Simulation summary

- cesium potassium vanadium nitride (CsK3V4N8) [P-4m2, no. 115]: mBJ (remark: doubtful) m_h* (harmonic average over directions) 0.369 m_0